First-principles data

crystal & system & method & remark & result \\
\hline
non-crystalline In–Ga–Zn oxide with [In]:[Ga]:[Zn] = 4:1:1 & O atom (bonded to 3 In and 1 Ga; 2.66 Å from the defect) at an O vacancy with one H 2.9 Å away (charge -1; as H on metal; the missing O was bonded to 3 In and 1 Zn; the metals nearest to the vacant site are In at 1.9 Å, In at 2.1 Å, Zn at 2.2 Å, In at 2.2 Å and In at 3.6 Å) & HSE06 on r2SCAN geometries & such values missed their lab check; a learned potential made the glass; it may ionize in a larger cell; metals trap two of the electrons, and in HSE06 such forms are almost never as stable as charge +1 & quadrupole coupling C_Q of ¹⁷O 3.23 MHz \\
non-crystalline In–Ga–Zn oxide with [In]:[Ga]:[Zn] = 2:1:2 & O atom (bonded to 2 In and 1 Ga; 3.98 Å from the defect) at an O vacancy holding one H (charge -1; as H on metal; the missing O was bonded to 3 In and 1 Ga; nearest metals Ga at 1.8 Å, In at 2.2 Å, In at 2.4 Å, In at 2.5 Å and Ga at 3.4 Å) & HSE06 on r2SCAN geometries & such values missed their lab check; a learned potential made the glass; it may ionize in a larger cell; metals trap two of the electrons, and in HSE06 such forms are almost never as stable as charge +1 & quadrupole coupling C_Q of ¹⁷O 6.17 MHz \\
non-crystalline In–Ga–Zn oxide with [In]:[Ga]:[Zn] = 10:1:1 & O atom (bonded to 4 In; 3.79 Å from the defect) at interstitial H (charge -1; as a hydroxyl; nearest metals Ga at 2.4 Å, In at 2.6 Å, In at 2.7 Å, In at 2.7 Å and In at 3.2 Å) & LAK on r2SCAN geometries & such values missed their lab check; a learned potential made the glass; metals trap two of the electrons, and in HSE06 such forms are almost never as stable as charge +1; includes a lasting rearrangement of the glass & quadrupole coupling C_Q of ¹⁷O 1.25 MHz \\
non-crystalline In–Ga–Zn oxide with [In]:[Ga]:[Zn] = 3:2:1 & O atom (bonded to 2 In and 1 Ga; 2.71 Å from the defect) at an O vacancy holding one H (charge -1; as H on metal; the missing O was bonded to 2 In and 2 Ga; nearest metals Ga at 1.6 Å, In at 2.1 Å, Ga at 2.2 Å, In at 2.8 Å and Zn at 3.4 Å) & LAK on r2SCAN geometries & such values missed their lab check; a learned potential made the glass; it may ionize in a larger cell; metals trap two of the electrons, and in HSE06 such forms are almost never as stable as charge +1; the sign means little, as η is near 1 & quadrupole coupling C_Q of ¹⁷O 4.52 MHz \\
In-Ga-O in the amorphous phase (In:Ga at. ratio 1:1) & O atom (bonded to 2 In and 1 Ga; 3.08 Å from the defect) at interstitial H (charge -1; as a hydroxyl; nearest metals Ga at 2.3 Å, Ga at 2.5 Å, In at 2.5 Å, In at 3.2 Å and In at 3.2 Å) & HSE06 on r2SCAN geometries & such values missed their lab check; a learned potential made the glass; metals trap two of the electrons, and in HSE06 such forms are almost never as stable as charge +1; includes a lasting rearrangement of the glass & quadrupole coupling C_Q of ¹⁷O 6.02 MHz \\
amorphous In-Ga oxide (In:Ga = 1:5) & O atom (bonded to 3 Ga at 1.91 to 1.94 Å), defect-free, quenched sample 8 & LAK on r2SCAN geometries & such values missed their lab check; a learned potential made the glass & quadrupole coupling C_Q of ¹⁷O 3.90 MHz \\
Ga-Zn-O in the amorphous phase (Ga:Zn at. ratio 2:1) & O atom (bonded to 1 Ga and 2 Zn; 3.15 Å from the defect) at an O vacancy with one H 2.3 Å away (charge -1; as H on metal; the missing O was bonded to 2 Ga and 1 Zn; the metals nearest to the vacant site are Zn at 1.2 Å, Ga at 1.7 Å, Ga at 2.5 Å, Ga at 3.0 Å and Ga at 3.1 Å) & r2SCAN & such values missed their lab check; a learned potential made the glass; metals trap two of the electrons & quadrupole coupling C_Q of ¹⁷O 5.27 MHz; field-gradient asymmetry η 0.44 \\
non-crystalline In–Ga–Zn oxide with [In]:[Ga]:[Zn] = 1:3:6 & O atom (bonded to 2 Ga and 1 Zn; 3.45 Å from the defect) at an O vacancy (charge 0; the missing O was bonded to 4 Zn; nearest metals Zn at 1.6 Å, Zn at 1.8 Å, Zn at 1.8 Å, Zn at 2.9 Å and Zn at 3.1 Å) & LAK on r2SCAN geometries & such values missed their lab check; a learned potential made the glass & quadrupole coupling C_Q of ¹⁷O 5.08 MHz \\
Ga-Zn-O in the amorphous phase (Ga:Zn at. ratio 1:1) & O atom (bonded to 2 Ga and 1 Zn at 1.84 to 1.95 Å), defect-free, quenched sample 5 & r2SCAN with semicore states & such values missed their lab check; a learned potential made the glass & quadrupole coupling C_Q of ¹⁷O 6.52 MHz \\
amorphous In-Ga oxide (In:Ga = 1:2) & O atom (bonded to 2 In and 2 Ga; 2.50 Å from the defect) at an O vacancy holding one H (charge -1; as H on metal; the missing O was bonded to 3 In and 1 Ga; nearest metals Ga at 1.8 Å, In at 2.2 Å, In at 2.4 Å, In at 2.7 Å and Ga at 2.8 Å) & LAK on r2SCAN geometries & such values missed their lab check; a learned potential made the glass; metals trap two of the electrons, and in HSE06 such forms are almost never as stable as charge +1; includes a lasting rearrangement of the glass & quadrupole coupling C_Q of ¹⁷O 3.26 MHz \\
In-Zn-O in the amorphous phase (In:Zn at. ratio 1:2) & O atom (bonded to 1 In and 3 Zn at 1.97 to 2.37 Å), defect-free, quenched sample 3 & LAK on r2SCAN geometries & such values missed their lab check; a learned potential made the glass & quadrupole coupling C_Q of ¹⁷O 2.41 MHz \\
Ga-Zn-O in the amorphous phase (Ga:Zn at. ratio 5:1) & O atom (bonded to 3 Ga; 3.92 Å from the defect) at an O vacancy (charge +2; the missing O was bonded to 3 Ga; nearest metals Ga at 2.3 Å, Ga at 2.3 Å, Ga at 2.9 Å, Ga at 3.0 Å and Zn at 3.3 Å) & LAK on r2SCAN geometries & such values missed their lab check; a learned potential made the glass; includes a lasting rearrangement of the glass & quadrupole coupling C_Q of ¹⁷O 5.48 MHz \\
In-Zn-O in the amorphous phase (In:Zn at. ratio 5:1) & O atom (bonded to 4 In; 3.85 Å from the defect) at interstitial H (charge +1; as a hydroxyl; nearest metals Zn at 2.5 Å, In at 2.6 Å, In at 2.7 Å, In at 2.9 Å and In at 3.1 Å) & r2SCAN & such values missed their lab check; a learned potential made the glass & quadrupole coupling C_Q of ¹⁷O -1.92 MHz; field-gradient asymmetry η 0.38 \\
amorphous In-Zn oxide (In:Zn = 1:3) & O atom (bonded to 5 Zn; to 4 Zn without the defect; 3.18 Å from the defect) at interstitial H (charge -1; as H on metal; nearest metals Zn at 1.6 Å, In at 1.9 Å, Zn at 2.7 Å, Zn at 3.0 Å and Zn at 3.1 Å) & HSE06 on r2SCAN geometries & such values missed their lab check; a learned potential made the glass; usually not the lowest form at this charge & quadrupole coupling C_Q of ¹⁷O -2.59 MHz \\
amorphous Ga-Zn oxide (Ga:Zn = 1:2) & O atom (bonded to 1 Ga and 2 Zn; to 2 Ga and 2 Zn without the defect; 2.23 Å from the defect) at an O vacancy (charge 0; the missing O was bonded to 1 Ga and 3 Zn; nearest metals Ga at 1.4 Å, Zn at 2.0 Å, Zn at 2.4 Å, Zn at 2.5 Å and Ga at 3.4 Å) & LAK on r2SCAN geometries & such values missed their lab check; a learned potential made the glass; includes a lasting rearrangement of the glass & quadrupole coupling C_Q of ¹⁷O 5.01 MHz \\
non-crystalline In–Ga–Zn oxide with [In]:[Ga]:[Zn] = 2:3:1 & O atom (bonded to 3 In; 3.69 Å from the defect) at an O vacancy (charge +2; the missing O was bonded to 2 In and 1 Ga; nearest metals In at 1.7 Å, Ga at 2.1 Å, In at 2.5 Å, Ga at 2.8 Å and Zn at 3.0 Å) & r2SCAN & such values missed their lab check; a learned potential made the glass; includes a lasting rearrangement of the glass & quadrupole coupling C_Q of ¹⁷O 5.54 MHz; field-gradient asymmetry η 0.11 \\
amorphous In-Ga-Zn oxide (In:Ga:Zn = 3:1:1) & O atom (bonded to 2 In and 1 Ga; 3.48 Å from the defect) at interstitial H (charge -1; as a hydroxyl; nearest metals Ga at 2.4 Å, Ga at 2.4 Å, In at 3.0 Å, In at 3.0 Å and Zn at 3.3 Å) & HSE06 on r2SCAN geometries & such values missed their lab check; a learned potential made the glass; metals trap two of the electrons, and in HSE06 such forms are almost never as stable as charge +1; includes a lasting rearrangement of the glass & quadrupole coupling C_Q of ¹⁷O 5.49 MHz \\
Ga-Zn-O in the amorphous phase (Ga:Zn at. ratio 1:5) & O atom (bonded to 1 Ga and 2 Zn at 1.83 to 2.02 Å), defect-free, quenched sample 6 & r2SCAN with semicore states & such values missed their lab check; a learned potential made the glass; the sign means little, as η is near 1 & quadrupole coupling C_Q of ¹⁷O -3.83 MHz \\
melt-quenched amorphous InGaZnO4 (quench rate 270 K/ps) & O atom (bonded to 2 In and 2 Zn; 3.59 Å from the defect) at an O vacancy with one H 3.0 Å away (charge -1; as H on metal; the missing O was bonded to 1 In, 1 Ga and 1 Zn; the metals nearest to the vacant site are Zn at 1.6 Å, In at 2.0 Å, Ga at 2.5 Å, Zn at 3.1 Å and Zn at 3.5 Å) & LAK on r2SCAN geometries & such values missed their lab check; a learned potential made the glass; it may ionize in a larger cell; metals trap two of the electrons, and in HSE06 such forms are almost never as stable as charge +1; includes a lasting rearrangement of the glass & quadrupole coupling C_Q of ¹⁷O 1.30 MHz \\
In-Ga-O in the amorphous phase (In:Ga at. ratio 2:1) & O atom (bonded to 3 In and 1 Ga; 2.44 Å from the defect) at interstitial H (charge -1; as H on metal; nearest metals In at 1.9 Å, In at 1.9 Å, Ga at 2.6 Å, In at 3.2 Å and Ga at 3.3 Å) & LAK on r2SCAN geometries & such values missed their lab check; a learned potential made the glass; usually not the lowest form at this charge; includes a lasting rearrangement of the glass & quadrupole coupling C_Q of ¹⁷O 1.91 MHz \\
amorphous In-Ga oxide (In:Ga = 3:1) & O atom (bonded to 3 In; 3.31 Å from the defect) at interstitial H (charge -1; as a hydroxyl; nearest metals In at 2.5 Å, In at 2.5 Å, In at 2.6 Å, In at 2.8 Å and In at 3.2 Å) & r2SCAN & such values missed their lab check; a learned potential made the glass; metals trap two of the electrons, and in HSE06 such forms are almost never as stable as charge +1; includes a lasting rearrangement of the glass & quadrupole coupling C_Q of ¹⁷O 4.71 MHz; field-gradient asymmetry η 0.26 \\
In-Zn-O in the amorphous phase (In:Zn at. ratio 2:1) & O atom (bonded to 3 In and 1 Zn; 1.74 Å from the defect) at two interstitial H from a split H2 (charge 0; as one H on metal and a hydroxyl; the metals nearest to either H are Zn at 1.6 Å, Zn at 1.7 Å, In at 2.6 Å, Zn at 2.6 Å and In at 2.6 Å) & HSE06 on r2SCAN geometries & such values missed their lab check; a learned potential made the glass & quadrupole coupling C_Q of ¹⁷O 3.09 MHz \\
amorphous In-Ga-Zn oxide (In:Ga:Zn = 2:1:3) & O atom (bonded to 2 In and 2 Zn; 3.91 Å from the defect) at interstitial H (charge -1; as a hydroxyl; nearest metals Zn at 2.2 Å, In at 2.4 Å, In at 2.6 Å, Zn at 2.7 Å and Zn at 2.8 Å) & HSE06 on r2SCAN geometries & such values missed their lab check; a learned potential made the glass; it may ionize in a larger cell; metals trap two of the electrons, and in HSE06 such forms are almost never as stable as charge +1 & quadrupole coupling C_Q of ¹⁷O 2.84 MHz \\
non-crystalline In–Ga–Zn oxide with [In]:[Ga]:[Zn] = 1:2:1 & O atom (bonded to 2 In, 1 Ga and 1 Zn; to 1 In, 1 Ga and 1 Zn without the defect; 2.86 Å from the defect) at interstitial H (charge -1; as a hydroxyl; nearest metals Zn at 2.3 Å, Zn at 2.4 Å, Zn at 2.6 Å, Ga at 2.8 Å and Ga at 3.5 Å) & LAK on r2SCAN geometries & such values missed their lab check; a learned potential made the glass; metals trap two of the electrons, and in HSE06 such forms are almost never as stable as charge +1; includes a lasting rearrangement of the glass & quadrupole coupling C_Q of ¹⁷O 3.14 MHz \\